Calculations on the aqueous protolytic equilibrium [Ga(C₅H₇O₂)(H₂O)₄]²⁺ ⇄ [Ga(C₅H₇O₂)(OH)(H₂O)₃]⁺ + H⁺ (ligand, in any protonation state: acetylacetonate) with ωB97M-V/SMD//B3LYP-D4 with 12 explicit outer waters (remark: this method missed its lab check; the method's mean absolute error on like measurements is 1.6 log units) yield an acid dissociation constant (pKa) at 25 °C of 5.0 and a standard reaction Gibbs energy at 25 °C of 28.5 kJ mol⁻¹.

Calculations on the acid dissociation [Cu(C₂O₄)(H₂O)]⁻ ⇌ [Cu(C₂O₄)(OH)]²⁻ + H⁺ in aqueous solution (ligand, in any protonation state: oxalate) with r2SCAN-D4/SMD//B3LYP-D4 with no outer waters and a literature proton hydration energy (remark: the same calculation in ωB97M-V/SMD missed its lab check; the method's mean absolute error on like measurements is 4.0 log units) yield an acid dissociation constant (pKa) at 25 °C of 10.1.

Calculations on the aqueous equilibrium [Sn(OH)2(H2O)4]²⁺ ⇌ [Sn(OH)3(H2O)3]⁺ + H⁺ with ωB97M-V/SMD//B3LYP-D4 with 12 explicit outer waters plus a DLPNO-CCSD(T) correction found without them (remark: the same calculation in ωB97M-V/SMD missed its lab check; the method's mean absolute error on like measurements is 1.9 log units; a structure keeps a stray imaginary mode) yield an acid dissociation constant (pKa) at 25 °C of 0.0.

Calculations on the solution-phase equilibrium [Zn(H₃SiO₄)(H₂O)₅]⁺ ⇄ [Zn(H₃SiO₄)(OH)(H₂O)₄] + H⁺ (solvent: water) (ligand, in any protonation state: silicate) with DLPNO-CCSD(T)/CBS//B3LYP-D4 plus ωB97M-V/SMD solvation with no outer waters and a literature proton hydration energy (remark: the same calculation in ωB97M-V/SMD missed its lab check; the method's mean absolute error on like measurements is 4.4 log units) yield an acid dissociation constant (pKa) at 25 °C of 10.4.

With r2SCAN-D4/SMD//B3LYP-D4 with 12 explicit outer waters, we obtain for the solution-phase equilibrium [W(OH)₃(H₂O)₃]⁺ ⇄ [W(OH)₄(H₂O)₂] + H⁺ (solvent: water) (remark: the same calculation in ωB97M-V/SMD missed its lab check; the method's mean absolute error on like measurements is 2.6 log units) an acid dissociation constant (pKa) at 25 °C of 2.8.

Calculations on the aqueous equilibrium [FeCl3(H2O)2]⁻ ⇌ [FeCl3(OH)]²⁻ + H2O + H⁺ with ωB97M-V/C-PCM//B3LYP-D4 with no outer waters and a literature proton hydration energy (remark: the same calculation in ωB97M-V/SMD missed its lab check) yield an acid dissociation constant (pKa) at 25 °C of 10.0.

Calculations on the aqueous protolytic equilibrium [TiCl(OH)(H₂O)₄]²⁺ ⇄ [TiOCl(H₂O)₄]⁺ + H⁺ with ωB97M-V/SMD//B3LYP-D4 with no outer waters and a literature proton hydration energy (remark: this method missed its lab check; the method's mean absolute error on like measurements is 4.1 log units) yield an acid dissociation constant (pKa) at 25 °C of -12.5 and a standard reaction Gibbs energy at 25 °C of -71.4 kJ mol⁻¹.

Calculations on the aqueous protolytic equilibrium [Ru(NH₃)₃(H₂O)₃]²⁺ ⇄ [Ru(NH₃)₃(OH)(H₂O)₂]⁺ + H⁺ with PBE0-D3(BJ)/SMD//B3LYP-D4 with no outer waters and a literature proton hydration energy (remark: the same calculation in ωB97M-V/SMD missed its lab check; the method's mean absolute error on like measurements is 4.1 log units) yield an acid dissociation constant (pKa) at 25 °C of 15.8.

Calculations on the aqueous equilibrium [Co(OH)3(H2O)2]⁻ ⇌ [Co(OH)4]²⁻ + H2O + H⁺ with r2SCAN-D4/SMD//B3LYP-D4 with 12 explicit outer waters (remark: the same calculation in ωB97M-V/SMD missed its lab check; the method's mean absolute error on like measurements is 2.6 log units) yield an acid dissociation constant (pKa) at 25 °C of 10.8.

With PBE0-D3(BJ)/SMD//B3LYP-D4 with no outer waters and a literature proton hydration energy, we obtain for HSO₄⁻ = SO₄²⁻ + H⁺ in water (ligand, in any protonation state: sulfate) (remark: the same calculation in ωB97M-V/SMD missed its lab check; the method's mean absolute error on like measurements is 3.8 log units) an acid dissociation constant (pKa) at 25 °C of 9.0.

Calculations on the aqueous equilibrium [Ru(C4H4O6)(H2O)4]⁺ ⇌ [Ru(C4H3O6)(H2O)3] + H2O + H⁺ (ligand, in any protonation state: L-tartrate) with ωB97M-V/SMD//B3LYP-D4 with no outer waters and a literature proton hydration energy (remark: this method missed its lab check; the method's mean absolute error on like measurements is 4.1 log units) yield an acid dissociation constant (pKa) at 25 °C of -4.3 and a standard reaction Gibbs energy at 25 °C of -24.5 kJ mol⁻¹.

With ωB97M-V/SMD//B3LYP-D4 with 12 explicit outer waters, we obtain for the aqueous-phase deprotonation step [Zr(HPO₄)(OH)₂(H₂O)₃] → [Zr(HPO₄)(OH)₃(H₂O)₂]⁻ + H⁺ (ligand, in any protonation state: phosphate) (remark: this method missed its lab check; the method's mean absolute error on like measurements is 1.6 log units) an acid dissociation constant (pKa) at 25 °C of 5.0 and a standard reaction Gibbs energy at 25 °C of 28.8 kJ mol⁻¹.

Calculations on the aqueous protolytic equilibrium [In(HO₂)(H₂O)₅]²⁺ ⇄ [In(HO₂)(OH)(H₂O)₄]⁺ + H⁺ (ligand, in any protonation state: peroxide) with ωB97M-V/SMD//B3LYP-D4 with 12 explicit outer waters plus a DLPNO-CCSD(T) correction found without them (remark: the same calculation in ωB97M-V/SMD missed its lab check; the method's mean absolute error on like measurements is 1.9 log units) yield an acid dissociation constant (pKa) at 25 °C of 4.4.

With ωB97M-V/SMD//B3LYP-D4 with 12 explicit outer waters, we obtain for the solution-phase equilibrium [Cu(C₅H₇O₂)(H₂O)₄]⁺ ⇄ [Cu(C₅H₇O₂)(OH)(H₂O)₃] + H⁺ (solvent: water) (ligand, in any protonation state: acetylacetonate) (remark: this method missed its lab check; the method's mean absolute error on like measurements is 1.6 log units) an acid dissociation constant (pKa) at 25 °C of 7.6 and a standard reaction Gibbs energy at 25 °C of 43.6 kJ mol⁻¹.

With ωB97M-V/SMD//B3LYP-D4 with no outer waters and a literature proton hydration energy, we obtain for the aqueous equilibrium [SnCl(OH)3(H2O)2] ⇌ [SnCl(OH)4(H2O)]⁻ + H⁺ (remark: this method missed its lab check; the method's mean absolute error on like measurements is 4.1 log units) an acid dissociation constant (pKa) at 25 °C of 3.3 and a standard reaction Gibbs energy at 25 °C of 18.8 kJ mol⁻¹.

With PBE0-D3(BJ)/SMD//B3LYP-D4 with 12 explicit outer waters, we obtain for the aqueous-phase deprotonation reaction CH₃N₄⁺ → CH₂N₄ + H⁺ (ligand, in any protonation state: tetrazolate) (remark: the method's mean absolute error on like measurements is 1.6 log units) an acid dissociation constant (pKa) at 25 °C of -3.0.